DD-RSH-CAM gives Pd on W's site in 2H-WSe2 in P63/mmc a distance from the Pd atom to its nearest neighbour, Se (charge -2) of 2.41 Å and a displacement of the Pd atom from the lattice site (charge -2) of 0.65 Å.